formula  symmetry  theory  magnetic moment per atom [Bohr magnetons per atom]
trigonal CuNiIr  P3m1  r²SCAN  0.4
HfFe4Pd  F-43m  WC  1.4